Simulation summary

SnSiO<sub>4</sub> in #65, pressurized to 6 GPa; SCAN; electron effective mass: 0.29 m_e
SrC<sub>2</sub>N<sub>2</sub>S<sub>2</sub> in #15, -3% (001) biaxial strain; GLLB-SC (remark: doubtful); electron effective mass: 1.33 m_e